Q: What does B2GP-PLYP-D3(BJ)//ωB97X-D3(BJ) give for the gas-phase dissociative electron attachment e⁻ + 4-MeOC6H4NH2 → C6H6N⁻ (SMILES Nc1cc[c]cc1) + OCH3 (parent molecule: 4-methoxyaniline) (remark: not checked against measurements)?
A: The 0 K thermochemical threshold energy is 3.32 eV.